First-principles data

At the PBEsol level, intermetallic FePt4Ni3(1 0 0) surface (I4/mmm) (5.7 Å film) shows a work function of 5.35 eV.